Simulation summary

diamond cubic Si in Fd-3m, (N_i + C_i) complex, charge -1, Cs symmetry, local vibrational mode: the highest of 6, mainly a stretch of Si-C by DFT (r2SCAN) -> harmonic wavenumber shift Δν for ¹⁵N-for-¹⁴N substitution at the defect's nitrogen atom -3.6 1/cm, harmonic isotope shift ν(¹³C) − ν(¹²C) for substitution of the defect C atom -34.1 1/cm, ²⁸Si→³⁰Si isotope shift of the harmonic frequency for one Si atom 1.77 Å from the defect's C -2.5 1/cm
o-HfO2 in Pca2_1, (H_i + Si_Hf) complex, charge -1, C1 symmetry, local vibrational mode: the 4th highest of 6, a bend or wag of H across its bond to Si by DFT (r2SCAN) (remark: its lab check passed, but had no case like this) -> isotopic shift Δν in the harmonic approximation (³⁰Si relative to ²⁸Si at the Si atom of the defect) -5.1 1/cm, harmonic isotopic shift on replacing ¹⁶O with ¹⁸O at a site 1.64 Å from the defect's Si -18.7 1/cm
4H-SiC in P6_3mc, (H_i + C_i) complex, 4H polytype, charge +1, Cs symmetry, local vibrational mode: the 3rd highest of 6, a bend or wag of H across its bond to C by DFT (r2SCAN) -> harmonic isotope shift ν(¹³C) − ν(¹²C) for substitution of the defect C atom -8.3 1/cm, harmonic isotopic shift Δν relative to ¹²C on ¹³C labeling of a single site 1.34 Å from the C of the defect -2.9 1/cm
beta-Si3N4 in P63/m, interstitial C, charge +3, Cs symmetry, local vibrational mode: the highest of 3 by DFT (r2SCAN) -> harmonic isotope shift ν(¹³C) − ν(¹²C) for substitution of the defect C atom -30.3 1/cm
quartz (SiO2) in P3_221, (C_Si + Al_Si) complex, charge 0, C1 symmetry, local vibrational mode: the 2nd highest of 2 by DFT (r2SCAN) (remark: its lab check passed, but had no case like this) -> harmonic isotope shift ν(¹³C) − ν(¹²C) for substitution of the defect C atom -35.4 1/cm